* Al4B3Sb7 [Imm2, #44]: r2SCAN bulk modulus 69 GPa
* CuNi2IO6 [R3]: r2SCAN (remark: doubtful) volume 10.7 Å³/atom
* MgRuCuZn [Pmmm, #47], +2.4% biaxial strain in the (001) plane: WC density of states within about 0.2 eV of the Fermi level 0.469 states/eV per atom, mean Fermi velocity 4.051 10⁵ m/s, energy relative to the unstrained cell 11.49 meV/atom, mean in-plane stress, positive in tension 5.376 GPa
* Cu2NiSn [P4/mmm, #123]: PBEsol elastic constant C13 118.3 GPa, elastic constant C33 207.6 GPa, elastic constant C44 64.64 GPa, Poisson's ratio (Hill average) 0.342, longitudinal speed of sound in a polycrystal 4.852 km/s, transverse speed of sound in a polycrystal 2.376 km/s
* Nb2Co2Al [Immm]: HSE06 lowest optical phonon at the zone centre (negative if imaginary) 113.4 cm⁻¹
* Sc4FeZn3 [P4/mmm, #123]: PBEsol lowest optical phonon at the zone centre (negative if imaginary) 75.52 cm⁻¹
* V3Rh3Co2 [Immm], at 8 GPa: PBEsol volume 12.0 Å³/atom
* CuMoO4 (copper(II) molybdate) [C2/c, #15]: r2SCAN largest spin moment on one atom 0.650 μB
* Nb4Ni3Rh [Pmmm, #47]: PET-OMat-S (machine-learned potential) shear modulus (Hill average) 59.62 GPa, Young's modulus (Hill average) 161.7 GPa, Poisson's ratio (Hill average) 0.356, longitudinal speed of sound in a polycrystal 5.407 km/s, transverse speed of sound in a polycrystal 2.557 km/s, elastic Debye temperature 348.8 K
* BiSe2 (bismuth diselenide) [R-3m, #166]: vdW-DF-cx (remark: doubtful: it includes the strain energy of another functional's geometry) energy of formation -0.14 eV/atom
* ScHSSe [Cmc2_1, #36], +3% biaxial strain in the (010) plane, other dimensions held: LDA (remark: doubtful) hole mass (harmonic mean over directions) 0.716 m_e
* Co5Mo3 [P4/mmm]: r2SCAN (remark: not the ground state; doubtful) density of states within about 0.2 eV of the Fermi level 0.785 states/eV per atom